Calculations on YZr2B6 (#191) with r²SCAN yield a shear modulus of 216 GPa and a Young modulus of 485 GPa.

With r²SCAN, we obtain for CdZnGe2P4 (I-4) a shear modulus of 46 GPa and a Young modulus of 115 GPa.

Calculations on LiMg2AlO4 (#65) with r²SCAN+rVV10 yield a shear modulus of 130 GPa and a Young modulus of 310 GPa.

Calculations on Cu9Al3Ge (#215) with GGA-PBEsol yield a shear modulus of 65 GPa and a Young modulus of 170 GPa.